{"formula": "bare W(110)", "case": "MoCl5 adsorbed, 1.13 nm² cell", "xc": "r2SCAN+rVV10", "remark": "a lower, reacted state exists", "minimum interatomic distance between Mo of the adsorbed molecule and W of the substrate surface [angstrom]": 2.74, "minimum interatomic distance between Cl of the adsorbed molecule and W of the substrate surface [angstrom]": 2.42, "relative lengthening of the molecule's most elongated Mo-Cl bond upon adsorption [%]": 18, "Bader charge of the adsorbate [e]": -1.73}